We ran HSE06 on r2SCAN geometries on an O atom (bonded to 3 In; to 4 In without the defect; 2.91 Å from the defect) at interstitial H (charge -1; as H on metal; nearest metals In at 2.0 Å, In at 2.0 Å, In at 2.8 Å, In at 2.9 Å and In at 3.0 Å) in amorphous In-Ga-Zn-O (In:Ga:Zn = 3:1:1) (remark: such values missed their lab check; a learned potential made the glass; usually not the lowest form at this charge; includes a lasting rearrangement of the glass) and found that its quadrupole coupling C_Q of ¹⁷O is 6.60 MHz. When an O atom (bonded to 4 In and 1 Zn at 2.11 to 2.52 Å) in amorphous InGaZnO4 cooled from the melt at 270 K/ps (defect-free quenched configuration #8) is calculated with r2SCAN meta-GGA (remark: such values missed their lab check; a learned potential made the glass), the quadrupole coupling C_Q of ¹⁷O is 3.94 MHz and the field-gradient asymmetry η is 0.22. When an O atom (bonded to 1 In and 3 Zn; 3.34 Å from the defect) at an O vacancy (charge +2; the missing O was bonded to 1 In and 3 Zn; nearest metals Zn at 2.4 Å, Zn at 2.4 Å, Zn at 2.4 Å, In at 2.6 Å and Zn at 3.1 Å) in amorphous In-Ga-Zn-O (In:Ga:Zn = 1:1:4) is calculated with HSE06 on r2SCAN geometries (remark: such values missed their lab check; a learned potential made the glass; includes a lasting rearrangement of the glass), the quadrupole coupling C_Q of ¹⁷O is -2.70 MHz. We ran HSE06 on r2SCAN geometries on an O atom (bonded to 4 In; 3.86 Å from the defect) at an O vacancy holding one H (charge +1; as H on metal; the missing O was bonded to 3 In and 1 Zn; nearest metals In at 2.1 Å, In at 2.2 Å, Zn at 2.4 Å, In at 2.8 Å and In at 3.4 Å) in amorphous In-Ga-Zn-O (In:Ga:Zn = 10:1:1) (remark: such values missed their lab check; a learned potential made the glass) and found that its quadrupole coupling C_Q of ¹⁷O is 1.84 MHz.